Simulation summary

Crystal  System  Theory  Remark  A_iso(¹⁷⁷Hf) [MHz]  Axial part (A∥ − A_iso)/2 of the ¹⁷⁷Hf hyperfine tensor [MHz]
ferroelectric orthorhombic hafnium oxide  Y_Hf–F_O center, charge -1, spin 1/2, on the O site with 3 Hf at a mean 2.10 Å, about C1 symmetry, nucleus: Hf with 7 O at 2.04 to 2.27 Å, 5.75 Å from the atom with the most spin  DD-PBE0 on HSE06 geometries  hardly checked against measurements for such a metal; this charge is never the stable one; the electron may be partly the host's own; the orbital term is left out, and may be large; the isotropic part lacks core polarization  15.0  0.41